First-principles data

## reduced-density amorphous InGaZnO<sub>4</sub> (ρ = 5.24 g cm⁻³), O atom (bonded to 3 In and 1 Zn; 3.21 Å from the defect) at an O vacancy holding two H (charge +2; as one H on metal and a hydroxyl; the missing O was bonded to 2 In and 1 Ga; nearest metals Ga at 1.8 Å, In at 2.3 Å, In at 2.4 Å, Ga at 3.2 Å and In at 3.4 Å)
r²SCAN results
remark: such values missed their lab check; a learned potential made the glass; the sign means little, as η is near 1
C_Q (e²qQ/h) of ¹⁷O: -2.37 MHz
quadrupole asymmetry parameter η: 0.94